compound & case & functional & remark & 0 K thermochemical threshold energy [eV] \\
\hline
gas-phase DEA reaction IF$_4$ + e⁻ → IF$_3$ + F⁻ & - & ωB97M-V//ωB97X-D3(BJ) & not checked against measurements & -1.52 \\
gas-phase ion-pair formation e⁻ + MgCpBr → MgBr⁺ + Cp⁻ + e⁻ & - & CCSD(T)//ωB97X-D3(BJ) & not checked against measurements & 9.45 \\
gas-phase dissociative electron attachment e⁻ + Zn(iPr) → Zn + iPr⁻ & - & ωB97M-V//ωB97X-D3(BJ) & not checked against measurements & 0.55 \\
the gas-phase dissociative electron attachment e⁻ + HNO → NH⁻ + O & - & B2GP-PLYP-D3(BJ)//ωB97X-D3(BJ) & not checked against measurements & 4.62 \\
gas-phase electron-impact dissociative ionization WH$_2$Cl$_3$ + e⁻ → H⁺ + WHCl$_3$ + 2e⁻ & - & B2GP-PLYP-D3(BJ)//ωB97X-D3(BJ) & not checked against measurements; a structure keeps a stray imaginary mode & 15.73 \\
gas-phase dissociative electron attachment e⁻ + GaMe2(dmp) → GaMe2⁻ + dmp & dmp: 3-dimethylaminopropyl & PBE0-D3(BJ)//ωB97X-D3(BJ) & not checked against measurements & 2.79 \\
Cl⁻ formation from gaseous SiH$_3$Cl by electron-induced ion-pair dissociation, leaving SiH$_3$⁺ & - & r2SCAN-D4//ωB97X-D3(BJ) & not checked against measurements & 9.29 \\
gas-phase dissociative electron attachment e⁻ + AlMe2(Me-amd) → AlMe2 + Me-amd⁻ & Me-amd: N,N'-dimethylacetamidinato & B2GP-PLYP-D3(BJ)//ωB97X-D3(BJ) & not checked against measurements & 3.47 \\
gas-phase dissociative ionization e⁻ + IrCp(CO)(N2) → IrCp(CO) + N2⁺ + 2 e⁻ & - & r2SCAN-D4//ωB97X-D3(BJ) & not checked against measurements; a ground state's spin is unsure & 17.08 \\
gas-phase dissociative electron attachment e⁻ + Hacac → CH3C(O)CHC(CH2)OH + H⁻ & parent molecule: acetylacetone (enol) & ωB97M-V//ωB97X-D3(BJ) & not checked against measurements & 3.13 \\
gas-phase ion-pair formation e⁻ + GeMe3(OSiH3) → GeMe3⁺ + SiH3O⁻ + e⁻ & - & r2SCAN-D4//ωB97X-D3(BJ) & not checked against measurements & 7.86 \\
gas-phase dissociative ionization e⁻ + GaCl3(NHMe2) → GaCl2(NHMe2) + Cl⁺ + 2 e⁻ & - & r2SCAN-D4//ωB97X-D3(BJ) & not checked against measurements & 17.49 \\